At the DFT-PBEsol level, PdSrO<sub>3</sub> in Cmcm, orthorhombic shows a Debye temperature derived from elastic moduli of 476.9 K.

According to DFT-HSE06, a Zn-on-Cd substitution (ZnCd) in Cd<sub>2</sub>BeO<sub>3</sub> in Cmc2<sub>1</sub>, orthorhombic (1 out of 16) has a unit-cell parameter a of 9.999 Å, a lattice constant b of 5.720 Å, a c-axis lattice parameter of 4.999 Å, an average bond length at the dopant site (4 nearest neighbors) of 2.025 Å and a volume change per atom of -1.187 %.